Calculations on Ga5P2As2Sb (space group R3m) with GFN1-xTB (tight binding) yield a Debye temperature from elastic wave velocities of 266.4 K.